Simulation summary

When the (100) surface of C14H9CuNO5 (space group P21) (ending in H (out of C3H3) over H (out of CH), 2 C (out of C3H2), H, CH2 (out of C3H2), N, C, C (out of CH), C3H2 (out of C3H3) and C) is calculated with r2SCAN+rVV10, the calculated forbidden gap width at the crystal surface is 1.80 eV. As measured, BaS (cubic, Fm-3m) has an electron affinity of 0.84 eV (800 K). When the (211) surface of B2 BaS (top layer BaS, then BaS, from the bulk band edges) is calculated with r2SCAN+rVV10, the E_vac − E_CBM is 2.46 eV.